C16H11BrO [P21/c, no. 14] (pressurized to 1 GPa) was studied in HSE06+D3, where its lattice constant a equals 8.942 Å, its lattice constant b equals 7.943 Å, its lattice constant c equals 17.18 Å, its density equals 1.744 g/cm³, its mean distance to the nearest neighbour equals 1.175 Å and its shortest distance from O to its first shell of neighbours equals 1.213 Å.